First-principles data

| compound | symmetry | case | functional | cubic anharmonic force as a percentage of the harmonic force at classical thermal displacements | percentage contribution of four-phonon processes to the scattering of heat-carrying phonons | percentage contribution of tunneling to thermal conductivity |
|---|---|---|---|---|---|---|
| Ca3Ge3Mo2O12 | Ia-3d, No. 230 | 600 K | r2SCAN+U | 21 | 8 | 33 |
| GeVO4 | I-4, No. 82 | 600 K | r2SCAN+U | 23 | 53 | 20 |
| yttrium gallium garnet | Ia-3d, No. 230 | 600 K | r2SCAN meta-GGA | 21 | 5 | 26 |